First-principles data

compound	space group	system	expt.	functional	remark	result
Hf4S7Se3Sn	P3m1	neutral vacant Se site (Va_Se) (site 2 of 3), 45-atom cell	-	r2SCAN+D3(BJ)	doubtful: the moment doesn't fit the electron count, so bands are partly filled on this k-mesh	calculated widest gap near the Fermi level 0.439 eV; calculated gap between filled and empty levels 0.000 eV
CdHg2S3	Cmc21	-	-	DFT-HSE06	-	calculated widest gap near the Fermi level 1.007 eV; calculated gap between filled and empty levels 1.007 eV
HfPtSe6Zr	P3m1	neutral Pt antisite on the Se site (Pt_Se) (site 5 of 6), 36-atom cell	-	r2SCANh+SOC	-	calculated widest gap near the Fermi level 1.075 eV; calculated gap between filled and empty levels 1.075 eV
pyrite-type platinum pernitride	-	-	-	LC-ωPBE	-	calculated widest gap near the Fermi level 7.224 eV; calculated gap between filled and empty levels 7.224 eV
F6Rb3Sb	R3	-	-	DFT (LDA)	-	calculated widest gap near the Fermi level 4.252 eV; calculated gap between filled and empty levels 4.252 eV
Fr2MgS2	Ibam	Te substituting for S, 1 in 12	-	OFR2	-	calculated widest gap near the Fermi level 2.234 eV; calculated gap between filled and empty levels 2.234 eV
Ga5PAs2Sb2	I-4m2	neutral Sb vacancy, 30-atom cell	-	DFT (LDA)	-	calculated widest gap near the Fermi level 0.204 eV; calculated gap between filled and empty levels 0.000 eV
ordered GaP0.125As0.875	Fmm2	Ge replacing As (Ge_As) (site 1 of 3), 1 in 21	-	DFT-HSE06	-	calculated widest gap near the Fermi level 1.376 eV; calculated gap between filled and empty levels 0.000 eV
palladium pyrophosphate	C2/c	Ga replacing Pd (Ga_Pd) (site 2 of 2), 1 in 8	-	DFT-HSE06	-	calculated widest gap near the Fermi level 1.843 eV; calculated gap between filled and empty levels 1.843 eV; net spin moment of the cell 1 μB; largest spin moment on one atom 0.802 μB
silicon dioxide	I-42d	Au replacing Si (Au_Si), 1 in 16	undoped SiO2 (phase not stated): band gap = 9.0 eV (300 K)	DFT-HSE06	-	calculated widest gap near the Fermi level 2.879 eV; calculated gap between filled and empty levels 0.975 eV; net spin moment of the cell 1 μB; largest spin moment on one atom 0.265 μB
ordered In0.5Ga0.5P0.75As0.25	Pm	-	-	HISS	-	calculated widest gap near the Fermi level 1.611 eV; calculated gap between filled and empty levels 1.611 eV
hafnium germanate	P21212	neutral O self-interstitial (O_i), 24-atom cell	-	DFT-HSE06	-	calculated widest gap near the Fermi level 4.752 eV; calculated gap between filled and empty levels 4.752 eV